We ran DFT (PBEsol) on ScY2N3 (space group P-3m1) (on the lattice of GdY2N3) and found that its shear modulus (Hill average) is 102.0 GPa, its Young's modulus (Hill average) is 239.1 GPa, its elastic constant C11 is 269.0 GPa, its elastic constant C12 is 57.85 GPa, its elastic constant C13 is 35.95 GPa and its elastic constant C33 is 294.9 GPa.